Computed values

Compound & Space group & Method & Result \\
\hline
Li$_{3}$Tl & Fm$\bar{3}$m & r²SCAN & logarithmic average phonon frequency ω$_{log}$ in r2SCAN 9.6 meV; λ$_{L}$ (clean limit, r2SCAN) 37 nm; intrinsic coherence length ξ$_{0}$ from r²SCAN 491 nm; Fermi-surface variation of the superconducting energy gap Δ calculated with r2SCAN 23 %; r2SCAN-calculated λ × mean-squared phonon energy 254 meV²; μ₀H_c(0 K) 14 mT \\
Zr$_{2}$Nb$_{2}$MoAl & Cmcm & r²SCAN & logarithmic average phonon frequency ω$_{log}$ in r2SCAN 14.5 meV; λ$_{L}$ (clean limit, r2SCAN) 75 nm; intrinsic coherence length ξ$_{0}$ from r²SCAN 23 nm; Fermi-surface variation of the superconducting energy gap Δ calculated with r2SCAN 63 %; r2SCAN-calculated λ × mean-squared phonon energy 260 meV² \\
RaAcPt$_{2}$ & P2$_{1}$/m & r²SCAN & logarithmic average phonon frequency ω$_{log}$ in r2SCAN 6.9 meV; λ × mean-squared phonon energy 16 meV² \\
Li$_{2}$Au$_{3}$Sn & P$\bar{3}$m1 & r²SCAN & logarithmic average phonon frequency ω$_{log}$ in r2SCAN 5.9 meV; λ$_{L}$ (clean limit, r2SCAN) 38 nm; intrinsic coherence length ξ$_{0}$ from r²SCAN 538 nm; Fermi-surface variation of the superconducting energy gap Δ calculated with r2SCAN 27 %; r2SCAN-calculated λ × mean-squared phonon energy 91 meV² \\
LiPdCuSi & F-43m & r²SCAN & logarithmic average phonon frequency ω$_{log}$ in r2SCAN 14.9 meV; λ$_{L}$ (clean limit, r2SCAN) 29 nm; intrinsic coherence length ξ$_{0}$ from r²SCAN 1406 nm; r2SCAN-calculated λ × mean-squared phonon energy 211 meV² \\